DFT (PBEsol) gives a free-standing (112̄0) slab, 0.74 nm thick, of Co (space group No. 194) (6 monolayers) an electronic density of states at the Fermi energy, N(E_F) of 0.912 states/(eV atom).